DFT results

When lithium magnesium hydride (Li2Mg5H12) (C2/m, #12) is calculated with DFT (r2SCAN), the theoretical band gap is 2.5 eV.
We ran r2SCAN with spin–orbit coupling on bismuth zinc fluoride (BiZnF5) (C2/c, #15) and found that its valence spin splitting is 0.00 meV, its valence spin splitting coefficient α is 0.00 eV Å, its conduction spin splitting is 0.00 meV and its conduction spin splitting coefficient α is 0.00 eV Å.
When protactinium molybdenum oxide (PaMoO5) (C2/c, #15) is calculated with DFT (r2SCAN), the hole mass (along b) is 1.4 m_e, the hole mass (at 7° from c) is 1.7 m_e and the hole mass (at 7° from the normal to the bc plane) is 24 m_e.
When NiAsTe (P21/c) is calculated with DFT (r2SCAN), the unscreened plasma energy of free electrons is 4.18 eV, the least unscreened plasma energy over polarisations is 3.39 eV, the lowest plasmon is 6.20 eV, the sunlight absorbed by an opaque piece is 42 %, the daylight through a 10 nm film is 18 % and the width of hyperbolic range is 0.00 eV.
We ran r2SCAN+rVV10 on manganese rhodium selenide (MnRhSe2) (Pmm2, #25) and found that its states at the Fermi level is 0.74 per eV per atom.
We ran r2SCAN+rVV10 on C16H10FNOS (P-1, #2) and found that its theoretical least direct gap is 2.61 eV.
When intermetallic ZnIn4 (I4/m, #87) is calculated with DFT (r2SCAN), the unscreened plasma energy of free electrons is 10.42 eV, the least unscreened plasma energy over polarisations is 10.14 eV, the lowest plasmon is 11.14 eV, the plasmonic quality −ε1/ε2 at 633 nm is 3.1, the sunlight absorbed by an opaque piece is 9 % and the daylight through a 10 nm film is 14 %.
We ran DFT (r2SCAN) on potassium magnesium aluminum fluoride (KMgAlF6) (Imma, #74) and found that its distance to the next valence band is 0.00 eV.